Calculated properties

Task: estimate the DFT (r2SCAN) result for an O atom (bonded to 1 Ga and 2 Zn; 3.11 Å from the defect) at an O vacancy holding one H (charge +1; as H on metal; the missing O was bonded to 1 In, 2 Ga and 1 Zn; nearest metals Ga at 2.0 Å, Ga at 2.0 Å, Zn at 2.1 Å, In at 2.4 Å and Zn at 3.7 Å) in low-density a-InGaZnO4 (ρ = 5.24 g/cm³) (remark: not checked against measurements; a learned potential made the glass; the structure isn't a minimum in HSE06; without the cell's charged background, about 0.2 eV higher per unit of positive charge; with the core hole its sign may differ).
Answer: O 1s binding energy shift in the initial-state approximation, relative to the O mean in the pristine film 0.24 eV and O 1s binding energy shift in the initial-state approximation, relative to the same atom without the defect 0.17 eV